First-principles data

According to r²SCAN+rVV10, La1 Mn1 O1 Te2 (C2/m, no. 12) (remark: not the ground state; doubtful: the average over energy may be far from the value at the Fermi level itself, and can even change the other way) has an electron spin polarization in an energy window around EF of 70.30 %.

At the rVV10 level, V substituting for Ti in HfTiSe3Te (P21/m) (1 in 4) shows an electron spin polarization in an energy window around EF of 34.57 %, a total spin magnetic moment of the cell of 1.514 μB and a largest on-site spin moment of 1.474 μB.

At the r²SCAN+rVV10 level, Cr1 O2 Sn1 (P6₃/mmc, no. 194) shows an electron spin polarization in an energy window around EF of 9.01 % and a largest on-site spin moment of 2.627 μB.

At the r²SCAN+D3(BJ)-ATM level, Liᵢ× in Ag2 Ba1 F8 Ir1 (P2/m, no. 10) (36-atom supercell) shows an electron spin polarization in an energy window around EF of -58.73 %, a total spin magnetic moment of the cell of 1.998 μB and a largest on-site spin moment of 0.489 μB.